Crystal	System	Functional	Remark	Dilute-gas permeability at 25 °C (log10 of the value in mol/(m s Pa), median of 5 cells)	Dilute-gas permeability at 200 °C (log10 of the value in mol/(m s Pa), median of 5 cells)	Dilute-gas permeability at 400 °C (log10 of the value in mol/(m s Pa), median of 5 cells)	Dilute-gas permeability at 900 °C (log10 of the value in mol/(m s Pa), median of 5 cells)
amorphous SiO_x network with stoichiometry x = 1.75 (represented by Si₄₀O₇₀)	one N2 molecule	transition-state theory on r²SCAN+rVV10	not checked against measurements; the glass is a bond-switching model; uncertain by an order of magnitude or more; a real film may be far more permeable	-32.7	-26.2	-22.9	-19.4